DFT results

DFT (PBEsol) gives −2%-strained Si(111) with a mixed 2:1 H/I termination an E_graft of -0.271 eV per site.